Calculated properties

An O atom (neighbours Zn at 1.90 Å (which has 4 O), In at 2.09 Å (5 O), In at 2.10 Å (6 O); 2.92 Å from the defect) at an O vacancy (charge +1; the missing O was bonded to 2 In and 1 Zn; nearest metals In at 2.1 Å, In at 2.1 Å, Zn at 2.7 Å, Zn at 3.6 Å and Zn at 3.7 Å) in InGaZnO4 (amorphous, low density, 5.53 g/cm³) was studied in r2SCAN (remark: a learned potential made the glass; it may ionize in a larger cell; this form is never the stable one in HSE06), where its net s spin on the atom (in its PAW sphere) equals 0.007 electrons and its net p spin on the atom (in its PAW sphere) equals 0.033 electrons.

An O atom (neighbours Ga at 1.83 Å (which has 4 O), Zn at 1.97 Å (4 O), In at 2.16 Å (4 O); 4.45 Å from the defect) at an O vacancy holding one H (charge 0; as H on metal; the missing O was bonded to 1 In, 1 Ga and 2 Zn; nearest metals Ga at 1.6 Å, Zn at 1.9 Å, In at 2.6 Å, Zn at 2.6 Å and Zn at 3.6 Å) in a-InGaZnO (In:Ga:Zn = 1:3:2) was studied in HSE06 on r2SCAN geometries (remark: a learned potential made the glass; it may ionize in a larger cell; this form is never the stable one in HSE06), where its net s spin on the atom (in its PAW sphere) equals 0.010 electrons and its net p spin on the atom (in its PAW sphere) equals 0.054 electrons.

An In atom (neighbours O at 2.12, 2.15, 2.19, 2.20 and 2.25 Å; nearest metal In at 3.17 Å; 4.87 Å from the defect) at an O vacancy (charge +1; the missing O was bonded to 3 In; nearest metals In at 1.9 Å, In at 2.1 Å, In at 2.2 Å, Zn at 3.5 Å and Zn at 3.6 Å) in In-Zn-O in the amorphous phase (In:Zn at. ratio 2:1) was studied in r2SCAN (remark: a learned potential made the glass; the structure isn't a minimum in HSE06; it may ionize in a larger cell; this form is never the stable one in HSE06), where its net s spin on the atom (in its PAW sphere) equals 0.003 electrons, its net p spin on the atom (in its PAW sphere) equals 0.001 electrons and its net d spin on the atom (in its PAW sphere) equals 0.000 electrons.

Within r2SCAN, an O atom (neighbours Zn at 1.98 Å (which has 4 O), In at 2.11 Å (6 O), In at 2.11 Å (6 O), In at 2.54 Å (7 O); 2.55 Å from the defect) at interstitial H (charge 0; as H on metal; nearest metals Zn at 1.7 Å, Zn at 2.3 Å, Ga at 2.9 Å, Ga at 3.2 Å and Ga at 3.3 Å) in a-InGaZnO (In:Ga:Zn = 3:2:1) (remark: a learned potential made the glass; the structure isn't a minimum in HSE06; this form is never the stable one in HSE06) is found to have a net s spin on the atom (in its PAW sphere) of 0.006 electrons and a net p spin on the atom (in its PAW sphere) of 0.096 electrons.

Within r2SCAN, an O atom (neighbours Ga at 1.84 Å (which has 4 O), Ga at 1.89 Å (3 O), Zn at 2.02 Å (4 O); 2.66 Å from the defect) at an O vacancy (charge +1; the missing O was bonded to 1 In and 2 Ga; nearest metals Ga at 1.6 Å, Ga at 2.8 Å, In at 2.8 Å, In at 2.9 Å and Zn at 3.2 Å) in a-InGaZnO (In:Ga:Zn = 1:2:1) (remark: a learned potential made the glass; this form is never the stable one in HSE06) is found to have a net s spin on the atom (in its PAW sphere) of 0.007 electrons and a net p spin on the atom (in its PAW sphere) of 0.059 electrons.

A Ga atom (neighbours O at 1.83, 1.84, 1.88 and 1.92 Å; nearest metal Ga at 3.10 Å; 4.45 Å from the defect) at an O vacancy holding one H (charge 0; as H on metal; the missing O was bonded to 2 Ga and 1 Zn; nearest metals Ga at 1.8 Å, Ga at 2.0 Å, Zn at 2.1 Å, Ga at 2.9 Å and Ga at 3.6 Å) in amorphous In-Ga-Zn oxide (In:Ga:Zn = 1:4:1) was studied in r2SCAN (remark: a learned potential made the glass; it may ionize in a larger cell; this form is never the stable one in HSE06), where its net s spin on the atom (in its PAW sphere) equals 0.010 electrons, its net p spin on the atom (in its PAW sphere) equals 0.006 electrons and its net d spin on the atom (in its PAW sphere) equals 0.001 electrons.

Within LAK on r2SCAN geometries, a Zn atom (neighbours O at 1.89, 1.97 and 2.02 Å; nearest metal Ga at 2.78 Å; 1.72 Å from the defect) at an O vacancy (charge +1; the missing O was bonded to 1 Ga and 2 Zn; nearest metals Zn at 1.7 Å, Ga at 1.9 Å, Zn at 2.1 Å, Ga at 3.1 Å and Ga at 3.4 Å) in Ga-Zn-O in the amorphous phase (Ga:Zn at. ratio 1:1) (remark: a learned potential made the glass; this form is never the stable one in HSE06) is found to have a net s spin on the atom (in its PAW sphere) of 0.033 electrons, a net p spin on the atom (in its PAW sphere) of 0.052 electrons and a net d spin on the atom (in its PAW sphere) of 0.016 electrons.

A Ga atom (neighbours O at 1.86, 1.90, 1.92, 1.98 and 2.07 Å; nearest metal Ga at 2.87 Å; 4.14 Å from the defect) at an O vacancy (charge +1; the missing O was bonded to 1 In and 2 Ga; nearest metals Ga at 1.5 Å, Ga at 2.1 Å, In at 2.2 Å, Ga at 3.4 Å and Ga at 3.4 Å) in In-Ga-O in the amorphous phase (In:Ga at. ratio 1:2) was studied in LAK on r2SCAN geometries (remark: a learned potential made the glass; this form is never the stable one in HSE06), where its net s spin on the atom (in its PAW sphere) equals 0.001 electrons, its net p spin on the atom (in its PAW sphere) equals 0.002 electrons and its net d spin on the atom (in its PAW sphere) equals 0.001 electrons.

An H atom (neighbours In at 1.72 Å (which has 4 O), In at 2.18 Å (4 O); nearest O at 2.11 and 2.61 Å) at an O vacancy holding one H (charge 0; as H on metal; the missing O was bonded to 3 In and 1 Ga; nearest metals Ga at 1.6 Å, In at 2.3 Å, In at 2.5 Å, In at 3.6 Å and Ga at 3.8 Å) in a-InGaZnO (In:Ga:Zn = 3:1:1) was studied in HSE06 on r2SCAN geometries (remark: a learned potential made the glass; it may ionize in a larger cell; this form is never the stable one in HSE06), where its net s spin on the atom (in its PAW sphere) equals 0.021 electrons.

Within r2SCAN, an In atom (neighbours O at 2.04, 2.09, 2.10, 2.14 and 2.56 Å; nearest metal In at 3.30 Å; 5.32 Å from the defect) at an O vacancy (charge +1; the missing O was bonded to 2 In and 2 Zn; nearest metals In at 1.9 Å, Zn at 2.1 Å, In at 2.4 Å, Zn at 2.5 Å and Zn at 3.5 Å) in a-InGaZnO (In:Ga:Zn = 2:1:3) (remark: a learned potential made the glass; this form is never the stable one in HSE06) is found to have a net s spin on the atom (in its PAW sphere) of 0.001 electrons, a net p spin on the atom (in its PAW sphere) of 0.002 electrons and a net d spin on the atom (in its PAW sphere) of 0.002 electrons.

An H atom (neighbours Zn at 1.67 Å (which has 3 O), In at 1.81 Å (4 O); nearest O at 2.27 and 2.60 Å) at an O vacancy holding two H (charge +1; as two H on metals; the missing O was bonded to 1 In and 3 Zn; nearest metals Zn at 1.8 Å, Zn at 2.1 Å, In at 2.1 Å, Zn at 2.6 Å and Zn at 3.5 Å) in a-InGaZnO (In:Ga:Zn = 1:1:2) was studied in r2SCAN (remark: a learned potential made the glass; this form is never the stable one in HSE06), where its net s spin on the atom (in its PAW sphere) equals 0.080 electrons.

Within LAK on r2SCAN geometries, an H atom (neighbours Zn at 1.59 Å (which has 3 O), Zn at 1.70 Å (3 O); nearest O at 2.48 and 2.75 Å) at an O vacancy holding one H (charge 0; as H on metal; the missing O was bonded to 3 In and 1 Zn; nearest metals Zn at 1.9 Å, In at 2.5 Å, Zn at 2.6 Å, In at 2.6 Å and In at 2.8 Å) in a-InGaZnO (In:Ga:Zn = 5:1:6) (remark: a learned potential made the glass; the structure isn't a minimum in HSE06; it may ionize in a larger cell; this form is never the stable one in HSE06) is found to have a net s spin on the atom (in its PAW sphere) of 0.003 electrons.